Computed values

crystal & symmetry & functional & E_f [eV atom⁻¹] & experimental value \\
\hline
orthorhombic IrPt2V & Ama2 & r2SCAN & -0.47 & - \\
MnF3 & Pbam & r2SCAN+U & -2.76 & MnF3 (C2/c): formation enthalpy = -1071.1 kJ/mol (298 K) \\
Ta2IrS6 & C2/m & r2SCAN+rVV10 & -0.93 & - \\
LaZrSbO6 & P-31c & r2SCAN & -2.92 & - \\